{"compound": "1T-HfS2", "space_group": "P-3m1", "system": "sheet, 2 layers", "method": "PBE+D3(BJ)", "hole effective mass (harmonic mean over directions) [m_0]": 0.260}
{"compound": "monoclinic ordered Ge1.5SnSi0.5N4", "space_group": "Pm", "method": "PBE", "remark": "doubtful", "hole effective mass (harmonic mean over directions) [m_0]": 3.810}
{"compound": "Hf3S5Te", "space_group": "R3", "method": "PBE+D3(BJ)", "hole effective mass (harmonic mean over directions) [m_0]": 0.401}
{"compound": "monoclinic PbCd5S5Te", "space_group": "Cm", "method": "PBE", "remark": "doubtful", "hole effective mass (harmonic mean over directions) [m_0]": 0.915}
{"compound": "tetragonal Ba4Zr2SnPbO12", "space_group": "I4/mmm", "method": "PBE", "remark": "doubtful", "hole effective mass (harmonic mean over directions) [m_0]": 1.271}
{"compound": "Sr2H2BrCl", "space_group": "P4mm", "method": "r2SCAN", "remark": "doubtful", "hole effective mass (harmonic mean over directions) [m_0]": 1.944}
{"compound": "sphalerite-type cadmium selenide", "experimental value": "CdSe (P63mc): hole mass 0.6 m_e", "method": "LDA", "hole effective mass (harmonic mean over directions) [m_0]": 0.102}
{"compound": "monoclinic zinc silicon nitride", "space_group": "P2_1/c", "method": "PBE+D3(BJ)", "remark": "doubtful", "hole effective mass (harmonic mean over directions) [m_0]": 1.268}
{"compound": "trigonal In2Al4As3P3", "space_group": "P3m1", "method": "PBEsol", "hole effective mass (harmonic mean over directions) [m_0]": 0.237, "energy relative to the composition-weighted average of InAl2As3 and InAl2P3 in their P3m1 forms [meV/atom]": 13.64}
{"compound": "monoclinic ScGa3Al2N6", "space_group": "Cm", "method": "r2SCAN", "hole effective mass (harmonic mean over directions) [m_0]": 1.520}
{"compound": "monoclinic zinc metasilicate", "space_group": "C2/m", "method": "LDA", "remark": "doubtful", "hole effective mass (harmonic mean over directions) [m_0]": 1.862}
{"compound": "monoclinic ordered Mo0.5W0.5S2", "space_group": "Cm", "method": "PBE+D3(BJ)", "hole effective mass (harmonic mean over directions) [m_0]": 0.660}
{"compound": "LiCuClBr", "space_group": "P3m1", "method": "r2SCAN", "remark": "doubtful", "hole effective mass (harmonic mean over directions) [m_0]": 1.516}
{"compound": "monoclinic Hf4TeS3O20", "space_group": "Pm", "method": "LDA", "remark": "doubtful", "hole effective mass (harmonic mean over directions) [m_0]": 1.754}
{"compound": "trigonal Cd3Mg3S4Se2", "space_group": "P3m1", "method": "LDA", "hole effective mass (harmonic mean over directions) [m_0]": 0.475}
{"compound": "MgSO4", "space_group": "Cmcm", "method": "LDA", "hole effective mass (harmonic mean over directions) [m_0]": 2.553}
{"compound": "CdMnTe2", "space_group": "P3m1", "method": "PBEsol", "remark": "not the ground state; doubtful: the gap is so narrow that the bands may be inverted", "hole effective mass (harmonic mean over directions) [m_0]": 0.183}
{"compound": "monoclinic ordered GeS0.25Te0.75", "space_group": "Pm", "method": "LDA", "hole effective mass (harmonic mean over directions) [m_0]": 0.175}
{"compound": "orthorhombic Cd3TeSe2", "space_group": "Cmc2_1", "method": "PBE", "remark": "doubtful: the gap is so narrow that the bands may be inverted", "hole effective mass (harmonic mean over directions) [m_0]": 0.116}
{"compound": "monoclinic ordered YScAl0.5In1.5N4", "space_group": "P2", "method": "PBE", "hole effective mass (harmonic mean over directions) [m_0]": 0.650, "maximum zone-centre phonon frequency ω_max of the modelled cell [cm-1]": 637.9}
{"compound": "tetragonal ordered MgTe0.25S0.25Se0.5", "space_group": "I-42m", "method": "PBE+D3(BJ)", "hole effective mass (harmonic mean over directions) [m_0]": 0.629, "energy relative to the composition-weighted average of Mg2SSe and Mg2TeSe in their P-4m2 forms [meV/atom]": 0.326}
{"compound": "monoclinic ordered In0.4Ga0.4Al0.2P0.8As0.2", "space_group": "Cm", "method": "PBEsol", "hole effective mass (harmonic mean over directions) [m_0]": 0.195, "energy relative to the composition-weighted average of Ga4AlP4As and In4AlP4As in their Cm forms [meV/atom]": 12.94}
{"compound": "triclinic ordered LiBa0.5Sr0.5B3S6", "space_group": "P1", "method": "PBE+D3", "hole effective mass (harmonic mean over directions) [m_0]": 2.169, "energy relative to the composition-weighted average of LiBaB3S6 and LiSrB3S6 in their Cc forms [meV/atom]": 0.692}
{"compound": "tetragonal ordered W0.5Mo0.5O3", "space_group": "P4cc", "method": "PBEsol", "remark": "doubtful", "hole effective mass (harmonic mean over directions) [m_0]": 1.810}
{"compound": "monoclinic ordered MoS1.25Te0.25Se0.5", "space_group": "Pm", "method": "PBE+D3(BJ)", "hole effective mass (harmonic mean over directions) [m_0]": 0.906, "energy relative to the composition-weighted average of Mo4S5Se3 and Mo4S5Te3 in their Pm forms [meV/atom]": -0.172}
{"compound": "orthorhombic boron nitride", "space_group": "Fmm2", "system": "2D slab, 4-layer stack", "method": "LDA", "remark": "doubtful: this method may have relaxed the cell to another structure than the given one", "hole effective mass (harmonic mean over directions) [m_0]": 1.109}
{"compound": "monoclinic HfGe2SiO8", "space_group": "Pm", "method": "PBE", "hole effective mass (harmonic mean over directions) [m_0]": 1.585}
{"compound": "alpha-mercurous molybdate", "space_group": "C2/c", "method": "rev-vdW-DF2", "hole effective mass (harmonic mean over directions) [m_0]": 0.553}
{"compound": "rhombohedral GeSb2SeTe3", "space_group": "R3m", "method": "LDA", "remark": "doubtful: the gap is so narrow that the bands may be inverted", "hole effective mass (harmonic mean over directions) [m_0]": 0.092}
{"compound": "orthorhombic ordered W0.5Mo0.5Se2", "space_group": "Pmma", "system": "2D slab, 2-layer stack", "method": "optB88-vdW", "hole effective mass (harmonic mean over directions) [m_0]": 1.292}
{"compound": "3R-molybdenum diselenide", "experimental value": "MoSe2 (phase not stated): hole mass 0.67 m_e (monolayer, spin-resolved, lighter of two spin-split valence bands)", "method": "GLLB-SC", "hole effective mass (harmonic mean over directions) [m_0]": 0.915}
{"compound": "monoclinic ordered Sn0.5Si0.5HfO4", "space_group": "P2", "method": "LDA", "remark": "doubtful", "hole effective mass (harmonic mean over directions) [m_0]": 1.933}